{"formula": "K3Bi2ScSe6", "sg": "C2/m, no. 12", "xc": "r2SCAN+rVV10", "Se 4p PDOS per atom integrated over occupied states": 4.9, "centre of gravity of the occupied Se 4p states with respect to the top of the valence band [eV]": -1.74}
{"formula": "Zr4NbN4", "sg": "I4/m, no. 87", "xc": "r2SCAN", "density of states at the Fermi level [per eV per atom]": 0.33}
{"formula": "CuIr2Te4", "sg": "Fd-3m, no. 227", "xc": "r2SCAN", "interband imaginary permittivity ε″ at 3 eV": 15, "interband imaginary permittivity ε″ at 5 eV": 9.9}
{"formula": "Ni5CuZn6", "sg": "Cmmm, no. 65", "xc": "r2SCAN", "Ni 3d PDOS per atom integrated over occupied states": 9.1, "mean energy of the filled nickel 3d states measured from the Fermi level [eV]": -1.81, "Cu 3d PDOS per atom integrated over occupied states": 9.8, "mean energy of the filled copper 3d states measured from the Fermi level [eV]": -3.52, "Zn 3d PDOS per atom integrated over occupied states": 10, "mean energy of the filled zinc 3d states measured from the Fermi level [eV]": -7.50}
{"formula": "Ba5PtSe4", "sg": "I4/mmm, no. 139", "xc": "r2SCAN+rVV10", "K0 [GPa]": 41}
{"formula": "La6AgAl2", "sg": "Immm, no. 71", "xc": "r2SCAN", "density of states at the Fermi level [per eV per atom]": 1.05}
{"formula": "Bi3TiTaO9", "sg": "P21", "xc": "r2SCAN + SOC", "energy separation of the spin-split valence bands [meV]": 7, "magnitude of the conduction-band spin splitting [meV]": 97, "conduction-band spin-splitting coefficient α [eV Å]": 0.48}
{"formula": "PdPtBi4", "sg": "P4/mmm", "xc": "r2SCAN+rVV10", "dNN(Pt–Bi) [Å]": 2.93, "dNN(Pd–Bi) [Å]": 2.94}
{"formula": "Sr4CoFeO8", "sg": "Cmmm", "xc": "r2SCAN+U", "E_f [eV atom⁻¹]": -2.40}
{"formula": "Pt2Sn", "sg": "I4/mmm", "xc": "r2SCAN", "Pt 5d PDOS per atom integrated over occupied states": 9.1, "mean energy of the filled platinum 5d states measured from the Fermi level [eV]": -3.20, "Sn 5s PDOS per atom integrated over occupied states": 1.4, "mean energy of the filled tin 5s states measured from the Fermi level [eV]": -8.20, "Sn 5p PDOS per atom integrated over occupied states": 2.5, "mean energy of the filled tin 5p states measured from the Fermi level [eV]": -4.30}
{"formula": "LiCu2BP2O8(OH)2", "sg": "P212121", "xc": "r2SCAN+U", "P 3p PDOS per atom integrated over occupied states": 1.1, "centre of gravity of the occupied P 3p states with respect to the top of the valence band [eV]": -5.37, "O 2p PDOS per atom integrated over occupied states": 5.1, "centre of gravity of the occupied O 2p states with respect to the top of the valence band [eV]": -3.25}
{"formula": "NaCaAlF6·H2O", "sg": "C2/c, no. 15", "xc": "r2SCAN", "Al 3p PDOS per atom integrated over occupied states": 0.5, "centre of gravity of the occupied Al 3p states with respect to the top of the valence band [eV]": -3.16, "O 2p PDOS per atom integrated over occupied states": 5.0, "centre of gravity of the occupied O 2p states with respect to the top of the valence band [eV]": -2.41, "H 1s PDOS per atom integrated over occupied states": 0.3, "centre of gravity of the occupied H 1s states with respect to the top of the valence band [eV]": -5.56}
{"formula": "VMnFe6", "sg": "Pm-3, no. 200", "xc": "r2SCAN", "optical dielectric constant (real part, 633 nm)": 1.7, "imaginary permittivity ε″ at 633 nm": 30}
{"formula": "YGe2TaO8", "sg": "I-4m2, no. 119", "xc": "r2SCAN", "VB1–VB2 splitting [eV]": 0.04}
{"formula": "Cu17Mg7O24", "sg": "Pmm2, no. 25", "xc": "r2SCAN+U", "E_f [eV atom⁻¹]": -1.44}
{"formula": "LaCuAl3", "sg": "I4mm, no. 107", "xc": "r2SCAN", "Al 3p PDOS per atom integrated over occupied states": 2.2, "mean energy of the filled aluminum 3p states measured from the Fermi level [eV]": -2.92}